Crystal & Symmetry & Theory & E_form [eV per atom] \\
\hline
orthorhombic Ga4Ca2Sr & Immm & r2SCAN-L & -0.53 \\